DFT results

[DFT-r2SCAN] lithium magnesium nickel boride LiMgNi4B3 (C222): formation energy = -0.35 eV/atom
[r2SCAN+rVV10] LiBa6SbN2 (P-6m2): density = 4.67 g/cm³, energy above competing phases = 46 meV/atom, cohesive energy = 3.46 eV/atom, states at Fermi level = 0.40 per eV per atom
[DFT-PBE] Be5Al3B4 (P-4m2): magnetic moment = 0.00 μB/atom
[r2SCAN+U] LiMn2(PO4)2 (P1): density = 3.65 g/cm³